We ran r²SCAN on NaMgAuSnO4 [P21/c] and found that its volume is 12 Å³/atom.
We ran r²SCAN on KAlOS [Cmce] and found that its formation energy is -2.2 eV/atom.
When gold scandium tantalum nitride (Au2Sc3Ta2N4) [P-3m1] (spin-paired calculation) is calculated with r2SCAN+rVV10, the formation energy is -1.5 eV/atom.
When a (001)-oriented surface of ScHf2IrGeAs [Pmmn] (sites: 1) is calculated with RPA, on RPBE's structures, the adsorption energy of CO in the RPA is -0.55 eV.